Simulation summary

Q: What does r2SCAN+rVV10 give for a surface O atom (bonded to 3 Hf; 3.4 Å below the surface's top heavy atom; one of 6 alike) of amorphous HfO2 with 6.7 OH per nm² (remark: one small patch, and a learned potential made the glass)?
A: The shortest O–Hf bond length is 1.99 Å and the distance from O to its farthest bonded Hf neighbor is 2.20 Å.